First-principles data

The reaction SiHCl* → SiCl* + H* (decomposition of an adsorbed fragment; the group's H moves to a surface Si atom that is two bonds from its site) bridging the two atoms of one dimer (Si and Si) on Si(001)-(2×1) with no spectator adsorbates around the reaction site (2.36 nm² supercell) was studied in transition-state theory on RPBE//r2SCAN+rVV10 (remark: r2SCAN+rVV10 missed its lab check on barriers; the path was followed in a higher electronic state), where its log10(k/s⁻¹) at 400 °C equals 7.0, its log10(k/s⁻¹) at 600 °C equals 8.4, its log10(k/s⁻¹) at 800 °C equals 9.4 and its log10(k/s⁻¹) at 1000 °C equals 10.0.